Calculations on the V_Cl^{×} defect in Cs2SnCl2I2 (I4/mmm) (35-atom cell, from the pure elements) with MACE-MPA-0 (machine-learned potential) yield a formation enthalpy of 2.48 eV. Calculations on Pd2Au8Al (C2/m) with PBEsol yield a volume per atom of 16.3 Å3/atom. With LDA, we obtain for CoSeBr (C2/m) (remark: doubtful: it includes the strain energy of another functional's geometry) an E_form of -0.50 eV atom⁻¹. With r²SCAN+SOC, we obtain for the (100) surface of Pd3S (Cmcm) (11.0 Å film) a density of states within about 0.2 eV of the Fermi energy of 0.525 states/eV per atom. Calculations on Nb2VS6 (P-31m) with PBEsol (remark: doubtful: it includes the strain energy of another functional's geometry) yield an E_form of -1.05 eV atom⁻¹. With SCAN+rVV10, we obtain for SnHg3Se4(010) (Pmn21) (15.0 Å film) a calculated smallest direct gap of 0.885 eV. With HSE06, we obtain for the (010) surface of Rb2CuVS4 (Fddd) (16.6 Å film) a calculated band gap of 1.66 eV. With PBEsol, we obtain for the Mo_Ta defect in Ti3Ta2C4 (C2/m) (1 in 6) an energy of substitution of 0.71 eV. Calculations on the V_Sc^{×} defect (site 2 of 2) in Sc3In2GaN6 (P-3m1) (36-atom cell, from the pure elements) with r²SCAN+D3(BJ) yield a formation enthalpy of 10.57 eV. With r2SCAN, we obtain for a (001) slab of TaRh (about 11 Å thick ({0001} on the underlying hexagonal axes)) (remark: doubtful: this method may have relaxed the cell to another structure than the given one) a density of states within about 0.2 eV of the Fermi energy of 0.669 states/eV per atom. Calculations on MoCoGa(100) (I4mm) (11.0 Å film) with r²SCAN+rVV10 yield a density of states within about 0.2 eV of the Fermi energy of 0.575 states/eV per atom, an electron spin polarization in an energy window around EF of -2.14 % and a maximum atom-resolved spin moment of 1.673 μ_B. With AM05, we obtain for the P_O defect in tetragonal zircon BiVO4 (1 in 24) (remark: doubtful: it includes the strain energy of another functional's geometry) an energy of substitution of 6.30 eV. With PBEsol, we obtain for ThCrS3(100) (Pnma) (3.5 Å film) (remark: not the ground state) a conduction band minimum below the vacuum level of 4.32 eV. Calculations on Mg6Hg4SeSTe8 (Pm) with HSE06 yield a ρ_calc of 5.309 g cm⁻³, a ⟨dNN⟩ of 2.735 Å, an a-axis lattice constant of 7.812 Å, a b-axis length of 4.531 Å, a lattice parameter c of 18.56 Å and a β (conventional cell) of 97.91 degrees. With HSE06, we obtain for the V_Rh^{×} defect (next to 3 Ga, 4 La and 3 Rh) in La3Rh4Ga2 (C2/m) (27-atom cell, from the pure elements) (remark: doubtful: it includes the strain energy of another functional's geometry) a formation enthalpy of 1.58 eV. Calculations on OsRu2Pd4 (C2/m) with PBEsol yield an E_form of 0.14 eV atom⁻¹. Calculations on the Pt_Ag defect in Ca2AgSi3 (Fmmm) (1 in 4) with r2SCAN yield an a-axis lattice constant of 8.261 Å, a b-axis length of 8.630 Å, a lattice parameter c of 14.31 Å, an average bond length at the dopant site (3 nearest neighbors) of 2.370 Å and a ΔV_atom/V_atom of -0.975 %. With r2SCAN, we obtain for CsRbHg3Sn2S8 (P1) a calculated band gap of 2.03 eV. With r2SCAN, we obtain for Ta4IrCo (P4/mcc) a volume per atom of 16.3 Å3/atom. Calculations on Rh2NiInB (P4/mmm) with LDA (remark: doubtful: the average over energy may be far from the value at the Fermi level itself, and can even change the other way) yield a density of states within about 0.4 eV of the Fermi energy of 0.399 states/eV per atom. With MACE-MPA-0 (machine-learned potential), we obtain for ScTiCo2(110) (Fm-3m) (6.4 Å film) a surface energy γ of 1.72 J m-2. Calculations on Hf2IrSi2(100) (P4/mbm) (6.2 Å film) with rev-vdW-DF2 (remark: doubtful: it includes the strain energy of another functional's geometry) yield a surface energy γ of 2.30 J m-2. Calculations on the B_C defect (site 1 of 4) in ordered Hf0.875Ti0.125C (P4/mmm) (1 in 16) with PBEsol yield an energy of substitution of 1.21 eV. Calculations on the W_V defect in HfVGa (I4/mmm) (1 in 10) with SCAN+rVV10 yield a density of states within about 0.4 eV of the Fermi energy of 0.820 states/eV per atom. Calculations on a (110) slab of PdSn (about 10 Å thick, with Ge for the outermost Sn) with HISS yield a density of states within about 0.2 eV of the Fermi energy of 0.278 states/eV per atom. With r2SCAN, we obtain for La3NiAlS7 (P63) (remark: not the ground state) a maximum atom-resolved spin moment of 1.420 μ_B. Calculations on the Cd_In defect in MgIn2Bi (P4/mmm) (1 in 16) with HSE06 yield an energy of substitution of 0.06 eV. With PBEsol, we obtain for the In_i^{×} defect in In4Ga3Te6Se (P-1) (28-atom cell, from the pure elements) a formation enthalpy of 1.26 eV. Calculations on Ba2LaO3 (C2/m) with r2SCAN yield an a-axis lattice constant of 6.558 Å, a b-axis length of 11.58 Å, a lattice parameter c of 3.768 Å, a ρ_calc of 6.540 g cm⁻³, a ⟨dNN⟩ of 2.591 Å and an average distance between Ba and its 6 nearest neighbours of 2.777 Å. With PBEsol, we obtain for the Mn_Cr defect in ScIn2CrO6 (R3) (1 in 4) a calculated widest gap in the density of states around EF of 0.303 eV and a calculated energy gap between occupied and unoccupied states of 0.303 eV. With rMS-RPBEl, we obtain for NaLiTe(100) (P4/nmm) (9.0 Å film) an ionization energy of 4.47 eV. Calculations on the W_Mo defect in Cr3Si-type Mo3Pt (1 in 24) with r²SCAN+SOC yield a density of states within about 0.4 eV of the Fermi energy of 0.966 states/eV per atom.